Computed values

YRuSi in P4/nmm
functional: PET-OMat-S (machine-learned potential)
stiffness matrix element C44: 38.92 GPa
Poisson's ratio (Voigt–Reuss–Hill average): 0.268
longitudinal sound speed in the polycrystalline material: 5.221 km/s
polycrystalline shear wave velocity: 2.941 km/s
elastic Debye temperature θ<sub>D</sub>: 362.8 K

Cs<sub>6</sub>OPo<sub>2</sub> in P-3m1
functional: r2SCAN+D3(BJ)
average volume per atom: 43.7 Å³/atom

Ba<sub>2</sub>TaSnO<sub>6</sub> in P4/mmm
functional: MACE-MPA-0 (machine-learned potential)
remark: without LO-TO splitting
highest phonon wavenumber at q = 0 (without LO–TO splitting): 554 cm^-1

ZrRuIrIn in I-4m2
functional: MACE-MPA-0 (machine-learned potential)
maximum zone-centre vibrational frequency of the computational cell: 202.9 cm^-1

ScSbNi<sub>2</sub>O<sub>6</sub> in R3, (11-20) biaxial strain, ε = -1%
functional: vdW-DF2
remark: not the ground state
net magnetic moment μ: 0.40 μB/atom

ZnIn2SnN4 in Pmm2
functional: HSE06
calculated E<sub>gap</sub>: 0.30 eV

Mn<sub>3</sub>Pt<sub>2</sub> in P4/mmm
functional: LDA
remark: not the ground state; doubtful
net magnetic moment μ: 1.70 μB/atom

ruthenium(VIII) oxide in I-42m, at p = 3 GPa
functional: r2SCAN+D3(BJ)
lowest optical phonon frequency at Γ (imaginary shown as negative): 144.6 cm^-1

ordered In<sub>0.5</sub>Ga<sub>0.5</sub>P in Cm
functional: r2SCAN+SOC
remark: doubtful: it includes the strain energy of another functional's geometry
formation energy: -0.42 eV per atom

SnSiC3 in R-3m, on the lattice of GeSiC3
functional: r2SCAN+rVV10
lowest optical phonon frequency at Γ (imaginary shown as negative): 64.32 cm^-1

Cu<sub>2</sub>ThSb<sub>2</sub> in P-3m1
functional: r2SCAN
density: 8.494 g/cm^3
mean NN distance: 2.696 angstrom
length of lattice vector a: 4.417 angstrom
length of lattice vector c: 6.972 angstrom
mean Cu-site bond distance (CN = 7): 2.954 angstrom

CaPbC4N4S4 in C2
functional: SevenNet-l3i5 (machine-learned potential)
average volume per atom: 19.0 Å³/atom

Cd<sub>2</sub>Pb<sub>2</sub>S<sub>3</sub>Se in Pmm2
functional: r2SCAN
density: 5.429 g/cm^3
mean NN distance: 2.651 angstrom
length of lattice vector a: 4.344 angstrom
lattice constant b: 4.445 angstrom
length of lattice vector c: 12.90 angstrom
mean Pb-site bond distance (CN = 4): 2.867 angstrom

orthorhombic copper metagermanate in Pmma, (001) biaxial strain, ε = -1%
functional: r2SCAN+D3(BJ)
remark: not the ground state
net magnetic moment μ: 0.20 μB/atom

Ba<sub>2</sub>Pd<sub>2</sub>Ag in C2/m
functional: AM05
calculated E<sub>gap</sub>: 0.00 eV

PbLaS<sub>2</sub>F in P4/nmm
functional: r2SCAN
conduction-band effective mass: 0.49 m0

MnCoPtAl in F-43m
functional: HSE06
average volume per atom: 13.6 Å³/atom

ordered Hf<sub>0.5</sub>Ti<sub>0.5</sub>V<sub>2</sub> in F-43m
functional: PBEsol
lowest optical phonon frequency at Γ (imaginary shown as negative): -82.82 cm^-1

ordered PdIn<sub>0.5</sub>Al<sub>0.5</sub> in P4/mmm
functional: SevenNet-l3i5 (machine-learned potential)
lowest optical phonon frequency at Γ (imaginary shown as negative): 67.50 cm^-1

aluminium antimonide, (110)-plane biaxial strain: +1.5%, cell clamped out of plane
functional: AM05
E(ε) − E(0): 5.040 meV per atom
mean in-plane stress (negative in compression): 1.773 GPa

Mg<sub>2</sub>ZnCd<sub>3</sub>Se<sub>3</sub>Te<sub>3</sub> in Cm
functional: PBEsol
remark: doubtful
static k value: 10.3

YNi2B2C in I4/mmm
functional: HSE06
D(E) averaged from about 0.2 eV below to about 0.2 eV above E<sub>F</sub>: 0.380 states/eV per atom

AuS<sub>2</sub>Br in C222<sub>1</sub>
functional: r2SCAN+D3(BJ)
calculated minimum direct band gap: 1.106 eV

TiPt<sub>3</sub> in I4/mmm
functional: HSE06
remark: without LO-TO splitting
highest phonon wavenumber at q = 0 (without LO–TO splitting): 182 cm^-1